Within PBEsol+DMFT, NiOTe (P4/nmm, no. 129) is found to have a max. long-lived d moment (PM state) of 1.727 μ_B and a maximum short-time (τ = 0) d-shell moment of 1.828 μ_B. Within PBEsol+DMFT, a neutral Zr vacancy in ZrTaCo4 (F-43m) (24-atom cell) is found to have a max. long-lived d moment (PM state) of 0.418 μ_B and a maximum short-time (τ = 0) d-shell moment of 1.529 μ_B. CrCsSe₂(112̄0) surface (R3̄m, no. 166) (3.9-Å-thick slab) was studied in PBEsol+DMFT, where its max. long-lived d moment (PM state) equals 3.179 μ_B and its maximum short-time (τ = 0) d-shell moment equals 3.433 μ_B. Mn₄OsSi (P2/m, no. 10) was studied in PBEsol+DMFT, where its max. long-lived d moment (PM state) equals 2.950 μ_B and its maximum short-time (τ = 0) d-shell moment equals 3.278 μ_B. Within PBEsol+DMFT, the point defect Mg_{Mn} in InMnPd₂ (Fm3̄m, no. 225) (on 1 of 8 sublattice sites) is found to have a max. long-lived d moment (PM state) of 4.037 μ_B and a maximum short-time (τ = 0) d-shell moment of 4.114 μ_B. Y3RhAl3Ge2 (P-62m) was studied in PBEsol+DMFT, where its max. long-lived d moment (PM state) equals 0.018 μ_B, its maximum short-time (τ = 0) d-shell moment equals 1.172 μ_B and its quasiparticle mass enhancement 1/Z equals 1.012. The point defect Al_{Co} in Heusler Co₂MnSi (Fm3̄m, no. 225) (on 1 of 16 sublattice sites) was studied in PBEsol+DMFT, where its max. long-lived d moment (PM state) equals 3.299 μ_B and its maximum short-time (τ = 0) d-shell moment equals 3.499 μ_B. Within PBEsol+DMFT, Cu substituting for Ni in NiIn2Te4 (I-4) (1 in 5) is found to have a max. long-lived d moment (PM state) of 0.490 μ_B and a maximum short-time (τ = 0) d-shell moment of 1.048 μ_B.